Simulation summary

W$_{2}$RuSe$_{4}$ [P-1]
functional: r2SCAN meta-GGA
elastic stiffness constant C$_{45}$: 0.3 GPa
elastic stiffness constant C$_{46}$: 0.0 GPa
elastic stiffness constant C$_{56}$: -0.5 GPa

Zn$_{8}$Zr$_{3}$Sc [R3m]
functional: r2SCAN meta-GGA
elastic stiffness constant C$_{11}$: 200 GPa
elastic stiffness constant C$_{12}$: 62.5 GPa
elastic stiffness constant C$_{13}$: 59.4 GPa
elastic stiffness constant C$_{33}$: 202 GPa
elastic stiffness constant C$_{44}$: 66.7 GPa
elastic stiffness constant C$_{14}$: -3.1 GPa

Ga$_{8}$La$_{3}$ [Immm]
functional: r2SCAN meta-GGA
elastic stiffness constant C$_{11}$: 142 GPa
elastic stiffness constant C$_{12}$: 45.8 GPa
elastic stiffness constant C$_{13}$: 47.2 GPa
elastic stiffness constant C$_{22}$: 100 GPa
elastic stiffness constant C$_{23}$: 45.6 GPa
elastic stiffness constant C$_{33}$: 153 GPa

Ti$_{2}$Zn$_{3}$O$_{7}$ [Cmc2$_{1}$]
functional: r2SCAN meta-GGA
elastic stiffness constant C$_{44}$: 61.9 GPa
elastic stiffness constant C$_{55}$: 72.1 GPa
elastic stiffness constant C$_{66}$: 87.3 GPa

Sn$_{5}$La [Immm]
functional: r2SCAN meta-GGA
elastic stiffness constant C$_{11}$: 95.5 GPa
elastic stiffness constant C$_{12}$: 28.5 GPa
elastic stiffness constant C$_{13}$: 56.6 GPa
elastic stiffness constant C$_{22}$: 117 GPa
elastic stiffness constant C$_{23}$: 22.2 GPa
elastic stiffness constant C$_{33}$: 77.7 GPa

Sr2La4P3O2 [I4/mmm]
functional: r²SCAN+rVV10
elastic stiffness constant C$_{11}$: 127 GPa
elastic stiffness constant C$_{12}$: 58.6 GPa
elastic stiffness constant C$_{13}$: 36.9 GPa
elastic stiffness constant C$_{33}$: 135 GPa
elastic stiffness constant C$_{44}$: 29.9 GPa
elastic stiffness constant C$_{66}$: 40.4 GPa

Sr$_{8}$Sb$_{5}$I [I-4]
functional: r²SCAN+rVV10
elastic stiffness constant C$_{16}$: 1.5 GPa

Y$_{3}$CaSi$_{8}$ [P-4m2]
functional: r2SCAN meta-GGA
elastic stiffness constant C$_{11}$: 112 GPa
elastic stiffness constant C$_{12}$: 39.3 GPa
elastic stiffness constant C$_{13}$: 76.8 GPa
elastic stiffness constant C$_{33}$: 188 GPa
elastic stiffness constant C$_{44}$: 43.1 GPa
elastic stiffness constant C$_{66}$: 21.2 GPa

FeBa$_{2}$O$_{4}$ [P2$_{1}$/c]
functional: r²SCAN+U
elastic stiffness constant C$_{44}$: 28.0 GPa
elastic stiffness constant C$_{55}$: 30.8 GPa
elastic stiffness constant C$_{66}$: 34.1 GPa
elastic stiffness constant C$_{15}$: -17.7 GPa
elastic stiffness constant C$_{25}$: -4.9 GPa
elastic stiffness constant C$_{35}$: 0.0 GPa

Zn$_{4}$Mg$_{2}$La [I4/mmm]
functional: r2SCAN meta-GGA
remark: elastically unstable
elastic stiffness constant C$_{11}$: 127 GPa
elastic stiffness constant C$_{12}$: 35.1 GPa
elastic stiffness constant C$_{13}$: 34.9 GPa
elastic stiffness constant C$_{33}$: 85.3 GPa
elastic stiffness constant C$_{44}$: -2.9 GPa
elastic stiffness constant C$_{66}$: 16.9 GPa

C$_{15}$H$_{12}$BrNO [P2$_{1}$]
functional: r²SCAN+rVV10
elastic stiffness constant C$_{44}$: 11.6 GPa
elastic stiffness constant C$_{55}$: 5.5 GPa
elastic stiffness constant C$_{66}$: 3.1 GPa
elastic stiffness constant C$_{15}$: -0.9 GPa
elastic stiffness constant C$_{25}$: -1.4 GPa
elastic stiffness constant C$_{35}$: -0.6 GPa

TiAgO$_{3}$ [P-1]
functional: r2SCAN meta-GGA
elastic stiffness constant C$_{44}$: 42.7 GPa
elastic stiffness constant C$_{55}$: 56.4 GPa
elastic stiffness constant C$_{66}$: 41.1 GPa
elastic stiffness constant C$_{14}$: 17.4 GPa
elastic stiffness constant C$_{15}$: -4.1 GPa
elastic stiffness constant C$_{16}$: -13.6 GPa

Pd$_{3}$NiZrHf$_{2}$As$_{4}$ [Pm]
functional: r2SCAN meta-GGA
elastic stiffness constant C$_{11}$: 181 GPa
elastic stiffness constant C$_{12}$: 103 GPa
elastic stiffness constant C$_{13}$: 91.5 GPa
elastic stiffness constant C$_{22}$: 211 GPa
elastic stiffness constant C$_{23}$: 112 GPa
elastic stiffness constant C$_{33}$: 242 GPa

Pr<sub>6</sub>RuBr<sub>10</sub> [#2]
functional: r²SCAN+rVV10
elastic stiffness constant C$_{44}$: 11.7 GPa
elastic stiffness constant C$_{55}$: 9.8 GPa
elastic stiffness constant C$_{66}$: 9.6 GPa
elastic stiffness constant C$_{14}$: 1.6 GPa
elastic stiffness constant C$_{15}$: 0.7 GPa
elastic stiffness constant C$_{16}$: -1.3 GPa

GaHf$_{4}$N$_{2}$ [Cmcm]
functional: r2SCAN meta-GGA
elastic stiffness constant C$_{11}$: 297 GPa
elastic stiffness constant C$_{12}$: 144 GPa
elastic stiffness constant C$_{13}$: 137 GPa
elastic stiffness constant C$_{22}$: 284 GPa
elastic stiffness constant C$_{23}$: 142 GPa
elastic stiffness constant C$_{33}$: 314 GPa

InAuPd$_{4}$ [C2/m]
functional: r2SCAN meta-GGA
elastic stiffness constant C$_{44}$: 44.8 GPa
elastic stiffness constant C$_{55}$: 32.6 GPa
elastic stiffness constant C$_{66}$: 51.6 GPa
elastic stiffness constant C$_{15}$: 17.1 GPa
elastic stiffness constant C$_{25}$: -20.5 GPa
elastic stiffness constant C$_{35}$: -8.0 GPa

Ba16Nb5N19 [P-1]
functional: r2SCAN meta-GGA
elastic stiffness constant C$_{44}$: 25.9 GPa
elastic stiffness constant C$_{55}$: 27.2 GPa
elastic stiffness constant C$_{66}$: 29.5 GPa
elastic stiffness constant C$_{14}$: -0.3 GPa
elastic stiffness constant C$_{15}$: -1.4 GPa
elastic stiffness constant C$_{16}$: 2.4 GPa

NiMgP$_{2}$O$_{7}$ [C2]
functional: r²SCAN+U
elastic stiffness constant C$_{11}$: 248 GPa
elastic stiffness constant C$_{12}$: 64.5 GPa
elastic stiffness constant C$_{13}$: 95.5 GPa
elastic stiffness constant C$_{22}$: 230 GPa
elastic stiffness constant C$_{23}$: 124 GPa
elastic stiffness constant C$_{33}$: 237 GPa

ScCu4Zn8 [I4/mmm]
functional: r2SCAN meta-GGA
elastic stiffness constant C$_{11}$: 216 GPa
elastic stiffness constant C$_{12}$: 55.1 GPa
elastic stiffness constant C$_{13}$: 77.1 GPa
elastic stiffness constant C$_{33}$: 180 GPa
elastic stiffness constant C$_{44}$: 42.5 GPa
elastic stiffness constant C$_{66}$: 27.0 GPa

AlIrNiZr [F-43m]
functional: r2SCAN meta-GGA
elastic stiffness constant C$_{11}$: 247 GPa
elastic stiffness constant C$_{12}$: 165 GPa
elastic stiffness constant C$_{44}$: 92.4 GPa

Er$_{2}$OS$_{2}$ [P2$_{1}$/c]
functional: r2SCAN meta-GGA
elastic stiffness constant C$_{46}$: -0.8 GPa

Mn3B7O13F [R3c]
functional: r²SCAN+U
elastic stiffness constant C$_{11}$: 282 GPa
elastic stiffness constant C$_{12}$: 100 GPa
elastic stiffness constant C$_{13}$: 78.6 GPa
elastic stiffness constant C$_{33}$: 199 GPa
elastic stiffness constant C$_{44}$: 82.8 GPa
elastic stiffness constant C$_{14}$: -11.0 GPa

AgPd$_{4}$Y$_{5}$ [P4/mmm]
functional: r2SCAN meta-GGA
elastic stiffness constant C$_{11}$: 137 GPa
elastic stiffness constant C$_{12}$: 66.7 GPa
elastic stiffness constant C$_{13}$: 70.7 GPa
elastic stiffness constant C$_{33}$: 127 GPa
elastic stiffness constant C$_{44}$: 30.7 GPa
elastic stiffness constant C$_{66}$: 31.0 GPa

Zn$_{8}$Mg$_{3}$Ca$_{3}$ [Immm]
functional: r2SCAN meta-GGA
elastic stiffness constant C$_{11}$: 113 GPa
elastic stiffness constant C$_{12}$: 43.3 GPa
elastic stiffness constant C$_{13}$: 10.7 GPa
elastic stiffness constant C$_{22}$: 66.6 GPa
elastic stiffness constant C$_{23}$: 35.0 GPa
elastic stiffness constant C$_{33}$: 108 GPa